Simulation summary

[a mean-field microkinetic model on r²SCAN+rVV10//rev-vdW-DF2 (worse than guessing on published processes)] thermal atomic layer deposition of Rh on Rh(111) from RhF₆ and HCHO, with RhF₆ dosed first, doses: 10 Pa for 2 s then 100 Pa for 10 s, with 5 s purges (remark: this model missed its lab check; saturation is unsure, as dense layers rebuild the surface; the slab's lower magnetic state isn't used; no growth of Rh, with solid RhF3 favoured; that may be false, as this functional puts deposition too far uphill): net GPC (Rh, 100 °C) = 0.00 atoms/nm²
[scalar-relativistic Hartree-Fock] isolated neutral Ag–Sn diatomic system, for the lowest-energy unrestricted determinant found (remark: unlike r2SCAN's): net number of unpaired spins at a separation of 0.4 Å = 3, net number of unpaired spins at a separation of 0.7 Å = 3, net number of unpaired spins at a separation of 1.8 Å = 3, net number of unpaired spins at a separation of 2 Å = 3, net number of unpaired spins at a separation of 2.2 Å = 3, net number of unpaired spins at a separation of 2.4 Å = 3
[DFT-r2SCAN] Ca-Si co-doped h-BN-like GaN (8.33% Ca, 8.33% Si of cation sites), constrained to be planar, fully relaxed, single Ga₄₀Ca₄Si₄N₄₈ SQS (remark: not checked against measurements): a = 3.363 Å, cell parameter c = 4.607 Å
[r²SCAN+rVV10] Si₄₄N₆₂H₂₆ model of a-SiN:H with 20% hydrogen content, reaction Si-H + H2S → Si-SH + H2 of one molecule with one Si-H bond, one representative 1.48 Å bond, attacked Si coordinated by 1 H and 3 N, leaving H by 1 Si (remark: not checked against measurements; the glass is a bond-switching model): pre-reactive complex energy relative to the separated reactants (free molecule and empty glass) = 0.61 eV
[LAK on r²SCAN geometries] amorphous In-Zn-O with In:Zn = 1:1, Zn atom (bonded to 5 O; to 4 O without the defect; 3.07 Å from the defect) at an O vacancy (charge +2; the missing O was bonded to 2 In and 2 Zn; nearest metals Zn at 2.3 Å, In at 2.5 Å, In at 2.7 Å, Zn at 3.1 Å and Zn at 3.2 Å) (remark: such values missed their lab check; a learned potential made the glass): QCC C_Q for Zn-67 = 13.5 MHz
[HSE06 on r²SCAN geometries] amorphous indium gallium zinc oxide with an atomic ratio of In:Ga:Zn = 1:1:4, O atom (bonded to 3 In and 1 Zn at 1.99 to 2.23 Å), non-defective cell, melt-quench realization 1 (remark: such values missed their lab check; a learned potential made the glass): ¹⁷O NMR quadrupolar coupling parameter C_Q = -2.07 MHz
[transition-state theory on rev-vdW-DF2//r²SCAN+rVV10] bare (110) face of tungsten, reaction CH3O3S* → CH3O2S* + O* at a full inhibitor layer of methanesulfonic acid (bound by MeSO3H → CH3SO3* + ½ H2; 6.1 per nm²), supercell area of 1.48 nm² (remark: r2SCAN+rVV10 missed its lab check on layers' densities and losses; faster ways of decomposing weren't searched; the products may lie far above their lowest places): log₁₀ of the net reaction rate per surface site (s⁻¹) at 150 °C, side reactions ignored = 0.1, log₁₀ of the net reaction rate per surface site (s⁻¹) at 250 °C, side reactions ignored = 2.7, log₁₀ of the net reaction rate per surface site (s⁻¹) at 350 °C, side reactions ignored = 4.5, log₁₀ of the net reaction rate per surface site (s⁻¹) at 450 °C, side reactions ignored = 5.7
[transition-state theory on HSE06-D3(BJ)//r²SCAN+rVV10] non-crystalline Ta₂O₅ with 4.7 surface OH groups per square nanometer, reaction MoCl5 → MoCl4* + Cl* at a full inhibitor layer of aniline (bound by aniline + OH* → C6H6N* + H2O; 3.9 per nm²), less one molecule per cell,, 10 Pa gas pressure, 1.27 nm² cell (remark: not checked against measurements; an unconfirmed saddle; one patch of a glass that a learned potential made; the adsorbed precursor is ionized, so this holds only at about one per cell; the slab has a lower form; with estimated vibrations): common logarithm of the forward reaction rate coefficient (per second, from the adsorbed state) at 400 °C = 7.8